r2SCAN+rVV10 gives Fm-3m AcH2(110) on P-3m1 MgAl2C2(0001) (remark: this method failed a lab check: work of separation) a work of separation W_sep of 0.962 J m⁻².
r2SCAN+rVV10 predicts that the cubic PbS (110)/cubic NbRuSb (110) interface, coincidence cell 3 has a work of separation W_sep of 2.04 J m⁻², a shortest film–substrate distance of 2.40 Å and an interface dipole barrier of -0.338 eV.